Simulation summary

Within r²SCAN with HSE06 band edges, Al_Sc in zircon-type ScPO4 (space group I41/amd, tetragonal) (remark: further charges may be stable) is found to have a spectral width of the emission at room temperature (e⁻ capture, initial q = +1) of 0.77 eV. Sb_Sn in chalcopyrite-type ZnSnP2 was studied in r²SCAN with HSE06 band edges, where its PL FWHM (300 K, hole capture, initial charge 0) equals 0.24 eV.